Calculated properties

formula; functional; remark; bond dissociation enthalpy at 298 K [kJ mol⁻¹]
gas-phase reaction GeH3(OSiMe3) → GeH3 + OSiMe3; ωB97M(2)//PBE0-D3(BJ); not checked against measurements; 437.9